Computed values

The reaction Ta-N + HBr → Ta-Br + H-N of one molecule with one Ta-N bond in Ta3N5 with an amorphous structure (product, typical 2.12 Å bond, attacked Ta [6 N], leaving N [4 Ta, 88°, 99° and 171° to the bond]) was studied in r2SCAN+rVV10 (remark: a learned potential made the glass; other bonds change too), where its q_Bader(attacked Ta) equals 2.50 e, its QTAIM charge of the leaving N atom equals -1.44 e, its q_Bader(Br of the molecule) equals -0.50 e and its q_Bader(transferred H) equals 0.44 e.
Within r2SCAN+rVV10, the reaction Ta-O + HBr → Ta-Br + H-O of one molecule with one Ta-O bond in Ta2O5 with an amorphous structure (at one 1.9 Å bond picked for a low transition state and for a low product, with the attacked Ta bonded to 5 O, and the leaving O to 2 Ta at an angle of 147° to the bond, in the product) (remark: a learned potential made the glass; other bonds change too; the attacked bond doesn't fully break) is found to have a q_Bader(attacked Ta) of 2.91 e, a QTAIM charge of the leaving O atom of -1.31 e, a q_Bader(Br of the molecule) of -0.57 e and a q_Bader(transferred H) of 0.66 e.